compound, space group, theory, remark, result
Cu7Ni4Li, P-1, r2SCAN meta-GGA, −0.26 eV and −0.36 eV on other faces, adsorption energy of O by r2SCAN -0.031 eV
GaBe2CuTe4, I-42m, HSE06 hybrid DFT, -, net moment 0.00 μB/atom